Computed values

| crystal | method | remark | log10 k∞ (s⁻¹) at 200 °C | log10 k∞ (s⁻¹) at 300 °C | log10 k∞ (s⁻¹) at 400 °C |
|---|---|---|---|---|---|
| gas-phase reaction AlH2Me → AlH + CH4 | transition-state theory on ωB97M-V//PBE0-D3(BJ) | not checked against measurements | -21.3 | -15.2 | -10.9 |
| the gas-phase reaction SnH3Ph → SnH2 + C6H6 | transition-state theory on PBE0-D3(BJ) | not checked against measurements | -9.3 | -5.3 | -2.5 |